DFT results

[rev-vdW-DF2] WMoO6 in P21/m, -1.6% uniaxial strain along [010]: longest center-to-vertex distance in the W coordination polyhedron = 2.057 Å, mean strain normal to the load axis = 0.876 %
[PBEsol] SrCaCu2O4 in No. 123: average DOS within approximately ±0.2 eV of the Fermi level = 0.185 states/eV per atom
[RPBE] WSSe, sheet, +2% biaxial strain in its plane: strain energy per atom = 11.18 meV per atom, mean normal membrane stress (tension positive) = 2.772 N/m
[PBEsol+D3(BJ)] Lu2CdS4 in No. 227: elastic modulus C44 = 32.45 GPa, Voigt-Reuss-Hill Poisson ratio ν_VRH = 0.378, polycrystalline longitudinal elastic wave velocity v_l = 4.148 km s⁻¹, speed of sound (shear waves, polycrystal) = 1.839 km s⁻¹, Debye temperature Θ_D from the average sound velocity = 217.3 K
[MACE-MPA-0 (machine-learned potential)] GaAlO3 in R-3, +1.5% biaxial strain in the (0001) plane: V/N = 10 Å^3/atom
[WC] MnRh2Lu in No. 225: average DOS within approximately ±0.2 eV of the Fermi level = 0.465 states/eV per atom, avg. Fermi velocity v_F = 3.166 10⁵ m/s, DOS spin polarization near E_F = 45.34 %, largest local magnetic moment (spin contribution) = 3.701 Bohr magnetons
[AM05] TaNbN2 in No. 44, uniaxially strained by +3% along [001], zero transverse strain: strain energy per atom = 17.80 meV per atom, σ (uniaxial, tension positive) = 17.69 GPa
[PBE] CsSrClI2 in P4/mmm: effective mass of electrons = 0.35 m0